DFT (PBEsol) predicts that a neutral H interstitial (H_i) in rocksalt LiCl [Fm-3m] (32-site supercell) has a total spin magnetic moment of the cell of 1 μB and a largest atomic spin magnetic moment of 0.208 μB.
DFT (PBE) gives a neutral Ga vacancy (V_Ga) (site 1 of 2) in Al3Ga2P4As [Cm] (30-site supercell) (remark: doubtful: the moment doesn't fit the electron count, so bands are partly filled on this k-mesh) a total spin magnetic moment of the cell of 1.452 μB and a largest atomic spin magnetic moment of 0.221 μB.